When ZnRu4Ti3 (No. 123) is calculated with DFT (r2SCAN), the average Ti Bader charge is 1.45 e, the average Ru Bader charge is -1.14 e and the average Zn Bader charge is 0.24 e. When MnF4 (C2/c) is calculated with hybrid DFT (HSE06), the calculated band gap is 3.55 eV. When Zr2Sc2Y (No. 127) is calculated with DFT (r2SCAN), the Fermi-level density of states is 0.88 per eV per atom. When Mg2Ga9Sn (P4/mmm) is calculated with DFT (r2SCAN), the interband ε_2 at 0.5 eV is 234, the interband ε_2 at 0.75 eV is 166, the interband ε_2 at 1 eV is 115, the interband ε_2 at 1.25 eV is 72, the interband ε_2 at 1.5 eV is 42 and the interband ε_2 at 2 eV is 20. We ran DFT (r2SCAN) on gordonite (MgAl2(PO4)2(OH)2·8H2O) and found that its valence-band separation E_v1 − E_v2 is 0.17 eV. When Ba6Ge2Br3Cl (No. 12) is calculated with r²SCAN+rVV10, the electron occupation of the 4p subshell per bromine atom is 5.8, the mean energy of the filled bromine 4p states measured from the Fermi level is -5.45 eV, the electron occupation of the 3p subshell per chlorine atom is 5.8 and the mean energy of the filled chlorine 3p states measured from the Fermi level is -6.24 eV. When Ni9ZrSb2 (No. 123) is calculated with DFT (r2SCAN), the free-carrier plasma energy without interband screening is 2.72 eV, the lowest unscreened intraband plasma energy over electric-field directions is 1.41 eV, the first (lowest) plasmon energy is 16.22 eV, the −ε_1/ε_2 at 633 nm is 0.36, the solar absorptance of an opaque sample is 40 % and the luminous transmittance of a 10 nm thick film is 25 %. We ran DFT (r2SCAN) on Pu5Mn2S12 (No. 12) and found that its saturation magnetisation μ_0M_s is 0.80 T and its spin polarization at E_F is 100 %.